Computed values

| compound | space group | method | computed widest gap in the density of states around EF [eV] | computed HOMO-LUMO gap [eV] | lab value |
|---|---|---|---|---|---|
| orthorhombic tridymite (silicon(IV) oxide) | C222₁ | HSE06 | 7.285 | 7.285 | SiO2 (quartz, P3121): band gap 9.0 eV (approximate) |